Calculated properties

HSE06 on r²SCAN geometries predicts that a Ga atom (bonded to 4 O; 2.93 Å from the defect) at interstitial H (charge +1; as a hydroxyl; nearest metals Ga at 2.3 Å, Zn at 2.4 Å, Ga at 2.5 Å, Ga at 2.9 Å and In at 3.3 Å) in a-In–Ga–Zn–O with cation ratio In:Ga:Zn = 2:1:2 (remark: such values missed their lab check; a learned potential made the glass; includes a lasting rearrangement of the glass) has a C_Q (e²qQ/h) of ⁷¹Ga of 14.5 MHz.
LAK on r²SCAN geometries predicts that a Ga atom (bonded to 4 O at 1.84 to 1.88 Å) in low-density amorphous InGaZnO₄ (5.53 g/cm³) (defect-free, quenched sample 6) (remark: such values missed their lab check; a learned potential made the glass) has a C_Q (e²qQ/h) of ⁷¹Ga of -13.5 MHz.
LAK on r²SCAN geometries gives a Ga atom (bonded to 4 O; 3.42 Å from the defect) at interstitial H (charge -1; as H on metal; nearest metals In at 1.8 Å, Zn at 2.0 Å, In at 2.8 Å, Ga at 2.9 Å and Zn at 3.2 Å) in a-In–Ga–Zn–O with cation ratio In:Ga:Zn = 1:3:2 (remark: such values missed their lab check; a learned potential made the glass; usually not the lowest form at this charge) a C_Q (e²qQ/h) of ⁷¹Ga of 13.0 MHz.
r2SCAN predicts that a Ga atom (bonded to 5 O at 1.85 to 2.09 Å) in a-In–Ga–Zn–O with cation ratio In:Ga:Zn = 1:2:1 (defect-free, quenched sample 3) (remark: such values missed their lab check; a learned potential made the glass) has a C_Q (e²qQ/h) of ⁷¹Ga of 16.1 MHz and a quadrupole asymmetry parameter η of 0.32.
r2SCAN predicts that a Ga atom (bonded to 5 O; 3.58 Å from the defect) at interstitial H (charge -1; as H on metal; nearest metals Ga at 1.6 Å, Ga at 2.2 Å, Ga at 3.2 Å, Ga at 3.3 Å and In at 3.4 Å) in a-In–Ga–Zn–O with cation ratio In:Ga:Zn = 1:4:1 (remark: such values missed their lab check; a learned potential made the glass; usually not the lowest form at this charge; includes a lasting rearrangement of the glass) has a C_Q (e²qQ/h) of ⁷¹Ga of -21.8 MHz and a quadrupole asymmetry parameter η of 0.28.
HSE06 on r²SCAN geometries predicts that a Ga atom (bonded to 4 O at 1.79 to 1.90 Å) (the higher in coupling of 2 such) in amorphous In-Ga-Zn oxide (In:Ga:Zn = 3:1:1) (defect-free, quenched sample 4) (remark: such values missed their lab check; a learned potential made the glass) has a C_Q (e²qQ/h) of ⁷¹Ga of 20.0 MHz.
r2SCAN gives a Ga atom (bonded to 4 O; 3.99 Å from the defect) at interstitial H (charge +1; as a hydroxyl; nearest metals Ga at 2.4 Å, Ga at 2.4 Å, Ga at 2.9 Å, Ga at 3.1 Å and Ga at 3.7 Å) in amorphous Ga-Zn mixed oxide with a molar Ga-to-Zn ratio of 1:1 (remark: such values missed their lab check; a learned potential made the glass) a C_Q (e²qQ/h) of ⁷¹Ga of 14.5 MHz and a quadrupole asymmetry parameter η of 0.47.
HSE06 on r²SCAN geometries gives a Ga atom (bonded to 4 O; to 5 O without the defect; 2.25 Å from the defect) at an O vacancy (charge 0; the missing O was bonded to 2 Ga and 1 Zn; nearest metals Zn at 1.5 Å, Ga at 1.6 Å, Ga at 2.3 Å, Ga at 2.5 Å and Ga at 3.4 Å) in amorphous In-Ga-Zn oxide (In:Ga:Zn = 2:1:1) (remark: such values missed their lab check; a learned potential made the glass) a C_Q (e²qQ/h) of ⁷¹Ga of 24.3 MHz.
r²SCAN with semicore states gives a Ga atom (bonded to 4 O at 1.82 to 1.88 Å) (the 3rd highest in coupling of 3 such) in Ga₂O₃ with an amorphous structure (defect-free, quenched sample 4) (remark: such values missed their lab check; a learned potential made the glass) a C_Q (e²qQ/h) of ⁷¹Ga of -16.8 MHz.
r2SCAN gives a Ga atom (bonded to 4 O; 3.72 Å from the defect) at interstitial H (charge +1; as a hydroxyl; nearest metals Zn at 2.5 Å, Zn at 2.5 Å, Zn at 2.7 Å, Zn at 2.9 Å and Zn at 3.2 Å) in amorphous Ga-Zn mixed oxide with a molar Ga-to-Zn ratio of 1:2 (remark: such values missed their lab check; a learned potential made the glass; includes a lasting rearrangement of the glass; the sign means little, as η is near 1) a C_Q (e²qQ/h) of ⁷¹Ga of 16.4 MHz and a quadrupole asymmetry parameter η of 0.92.
r2SCAN predicts that a Ga atom (bonded to 4 O at 1.80 to 1.88 Å) in a-In–Ga–Zn–O with cation ratio In:Ga:Zn = 2:3:1 (defect-free, quenched sample 1) (remark: such values missed their lab check; a learned potential made the glass) has a C_Q (e²qQ/h) of ⁷¹Ga of 19.0 MHz and a quadrupole asymmetry parameter η of 0.23.
r2SCAN predicts that a Ga atom (bonded to 4 O; 3.35 Å from the defect) at interstitial H (charge -1; as a hydroxyl; nearest metals Ga at 2.7 Å, Zn at 2.7 Å, In at 2.9 Å, In at 2.9 Å and In at 3.1 Å) in a-In–Ga–Zn–O with cation ratio In:Ga:Zn = 2:2:1 (remark: such values missed their lab check; a learned potential made the glass; metals trap two of the electrons, and in HSE06 such forms are almost never as stable as charge +1) has a C_Q (e²qQ/h) of ⁷¹Ga of -13.7 MHz and a quadrupole asymmetry parameter η of 0.47.
LAK on r²SCAN geometries gives a Ga atom (bonded to 4 O at 1.80 to 1.90 Å) in a-In–Ga–Zn–O with cation ratio In:Ga:Zn = 3:1:2 (defect-free, quenched sample 3) (remark: such values missed their lab check; a learned potential made the glass) a C_Q (e²qQ/h) of ⁷¹Ga of -16.3 MHz.